{"formula": "CsAgSiAs2", "sg": "C2/m", "case": "neutral As vacancy, 30-atom cell, from the pure elements", "xc": "r²SCAN", "energy of formation [eV]": 2.33}
{"formula": "In2GaAl3P6", "sg": "P3m1, no. 156", "case": "neutral point defect V_In (site 2 of 2), 36-atom simulation cell, with respect to the elemental phases", "xc": "PET-OMat-S (machine-learned potential)", "energy of formation [eV]": 3.57}
{"formula": "Sr2In2Al", "sg": "C2/m, no. 12", "case": "neutral point defect Sr_i, 30-atom simulation cell, with respect to the elemental phases", "xc": "PBEsol", "energy of formation [eV]": 1.21}
{"formula": "SrPb2O2Cl2", "sg": "C2/m, no. 12", "case": "neutral point defect Li_i, 28-atom simulation cell, with respect to the elemental phases", "xc": "PET-OMAD-S (machine-learned potential)", "remark": "doubtful: it includes the strain energy of another functional's geometry", "energy of formation [eV]": -0.83}